With HSE06 hybrid DFT, we obtain for a Tc(Si) center in 4H-SiC (4H polytype, charge +1, spin 1, on the quasi-cubic site of Si, about C3v symmetry, nucleus: Si with 4 C at 1.87 to 1.91 Å, 3.09 Å from the atom with the most spin, mean of 3 alike) an atomic spin population (Voronoi partitioning) of 0.019 electrons, a Ns↑ − Ns↓ in the atom's PAW sphere of 0.005 electrons, a p-projected spin magnetization within the atom's PAW sphere of 0.011 electrons and an integrated d spin density inside the atomic PAW sphere of 0.001 electrons.